CaPdSn [P21/c, monoclinic] / r²SCAN (remark: doubtful: this method may have relaxed the cell to another structure than the given one) / average DOS within approximately ±0.4 eV of the Fermi level 0.351 states/eV per atom / G_H 13.42 GPa / polycrystalline Young's modulus (Hill) 37.02 GPa